compound; symmetry; method; remark; highest optical phonon frequency at Γ [cm^-1]
GaAl4As5; I-4m2; PET-OMAD-S (machine-learned potential); without LO-TO splitting; 385
CaNbIr₂Al; I4̄m2; SevenNet-0 (machine-learned potential); without LO-TO splitting; 301
Zr2BiO2; I4/mmm; SevenNet-l3i5 (machine-learned potential); without LO-TO splitting; 414
Na₃GaI₄; I4/mmm; MACE-MPA-0 (machine-learned potential); without LO-TO splitting; 108
ZrTeS4; P2/m; rVV10; without LO-TO splitting; 302
In₆P₂As₃Sb; P2/m; r²SCAN; without LO-TO splitting; 213
In2Ga2STe3; R3m; SevenNet-l3i5 (machine-learned potential); without LO-TO splitting; 146
Cd₃Zn₂SeTe₄; Imm2; PET-MAD-S 1.6 (machine-learned potential); without LO-TO splitting; 196